Ge(110) covered with hydrogen except at the reacting site, gain peak (mostly the Ge-H stretch of GeH bonded to three Ge) in the infrared difference spectrum (after less before, reacting groups only, field normal to the surface, 20 cm-1 line width) of the step AsH3(g) → AsH2* + H* (at two bonded surface atoms (bare Ge and bare Ge)), 1.4 nm² cell; r2SCAN+rVV10 (remark: not checked against measurements; this method's intensities are noisy on Si and Ge, and weak ones by twofold or more; the product may have lower forms); gain in integrated IR intensity per cell, taken as that of one line of matching height: 24 km/mol
hydroxylated monoclinic HfO2(-111), with 2.3 terminal OH and 2.3 bridging OH per nm², gain peak (mostly the O-H stretch of OH bonded to two Hf) in the infrared difference spectrum (after less before, reacting groups only, field normal to the surface, 20 cm-1 line width) of the step OH* + CF3COOH → O2CCF3* + H2O, 1.3 nm² cell; r2SCAN+rVV10 (remark: not checked against measurements; the product may have lower forms); gain in integrated IR intensity per cell, taken as that of one line of matching height: 19 km/mol
otherwise H-covered Si(110), gain peak (mostly the Si-H stretch of SiH bonded to three Si; the higher in wavenumber of 2 such) in the infrared difference spectrum (after less before, reacting groups only, field normal to the surface, 20 cm-1 line width) of the step BH3(g) → BH2* + H* (at two bonded surface atoms (bare Si and bare Si)), 1.3 nm² cell; r2SCAN+rVV10 (remark: not checked against measurements; this method's intensities are noisy on Si and Ge, and weak ones by twofold or more; the product may have lower forms); gain in integrated IR intensity per cell, taken as that of one line of matching height: 7.8 km/mol
bare α-quartz SiO2(0001), closed by siloxane bridges, gain peak (mostly the antisymmetric C-H stretch of CH3 bonded to C) in the infrared difference spectrum (after less before, reacting groups only, field normal to the surface, 20 cm-1 line width) of the step Hf(NEtMe)4 → Hf(NEtMe)3* + NEtMe*, 1.4 nm² cell; r2SCAN+rVV10 (remark: not checked against measurements; the product may have lower forms); gain in integrated IR intensity per cell, taken as that of one line of matching height: 21 km/mol
bare AlN(10-10), gain peak (mostly the antisymmetric C-H stretch of CH3 bonded to N; the lower in wavenumber of 2 such) in the infrared difference spectrum (after less before, reacting groups only, field normal to the surface, 20 cm-1 line width) of the step SiMe3(NMe2) → SiMe3* + NMe2*, 0.9 nm² cell; r2SCAN+rVV10 (remark: not checked against measurements; the product may have lower forms); gain in integrated IR intensity per cell, taken as that of one line of matching height: 58 km/mol
clean GaN(0001)-2×2 with Ga adatoms, gain peak (mostly the antisymmetric stretch of H bonded to two Ga) in the infrared difference spectrum (after less before, reacting groups only, field normal to the surface, 20 cm-1 line width) of the step H2O(g) → OH* + H* (at an adatom and the nearest rest atom (bare Ga and bare Ga)), 1.0 nm² cell; r2SCAN+rVV10 (remark: not checked against measurements; the product may have lower forms); gain in integrated IR intensity per cell, taken as that of one line of matching height: 11 km/mol
OH-terminated α-Al2O3(0001) with 15.3 bridging OH nm⁻², gain peak (mostly the O-H stretch of hydrogen-bonded OH bonded to two Al and Hf; the lower in wavenumber of 2 such) in the infrared difference spectrum (after less before, reacting groups only, field normal to the surface, 20 cm-1 line width) of the step O-H* + HfI4 → O-HfI3* + HI, 1.4 nm² cell; r2SCAN+rVV10 (remark: not checked against measurements; the product may have lower forms); gain in integrated IR intensity per cell, taken as that of one line of matching height: 4.9 km/mol
(0001) surface of β-Si3N4 bearing 6.0 NH2 and 6.0 NH per square nanometer, gain peak (mostly the twist of NH2 bonded to two Si; the higher in wavenumber of 2 such) in the infrared difference spectrum (after less before, reacting groups only, field normal to the surface, 20 cm-1 line width) of the step N-H* + MoF6 → N-MoF5* + HF, 1.5 nm² cell; r2SCAN+rVV10 (remark: not checked against measurements; the product may have lower forms); gain in integrated IR intensity per cell, taken as that of one line of matching height: 54 km/mol
OH-terminated wurtzite ZnO(0001) (5.6 bridging OH nm⁻²), gain peak (mostly the antisymmetric C-H stretch of CH3 bonded to Si) in the infrared difference spectrum (after less before, reacting groups only, field normal to the surface, 20 cm-1 line width) of the step O-H* + SiMe3(NMe2) → O-SiMe3* + HNMe2, 1.1 nm² cell; r2SCAN+rVV10 (remark: not checked against measurements; the slab has an unscreened polarization field; the product may have lower forms); gain in integrated IR intensity per cell, taken as that of one line of matching height: 26 km/mol